rev-vdW-DF2//r2SCAN+rVV10 run on GaF3(01-12) at its fivefold site, reaction Ga(SCH3)3* → Ga vacancy + Ga(SCH3)3(g) at a top Ga atom (originally bonded to 5 F), 2.01 nm² cell (remark: not checked against measurements; a state may be metastable) finished: desorption energy of the volatile etch product = 3.29 eV
rev-vdW-DF2//r2SCAN+rVV10 run on α-AlF3(01-12) at its sixfold site, reaction Al(PEt3)* + 3 F* → Al vacancy + AlF3(PEt3)(g) at a top Al atom (originally bonded to 6 F), 1.92 nm² cell (remark: not checked against measurements; a state may be metastable) finished: desorption energy of the volatile etch product = 4.93 eV